Task: estimate the r2SCAN result for a nearest-neighbor Al_Hf–F_O pair in ordered Hf₀.₅Zr₀.₅O₂ (space group No. 7) (polar orthorhombic polymorph, (001) planes occupied alternately by hafnium and zirconium, defect of net charge 0 at the oxygen position 2.04 to 2.13 Å from 2 Hf and 2.17 Å from 1 Zr) (remark: such values missed their lab check, which had only other elements; the frozen core may make Hf's shifts 10 to 20% too large).
Answer: Hf 4f EB(defective) − EB(pristine) in the initial-state picture for an atom 3.2 Å from the defect centre 0.19 eV and Hf 4f EB(defective) − EB(pristine) in the initial-state picture for an atom 3.8 Å from the defect centre -0.27 eV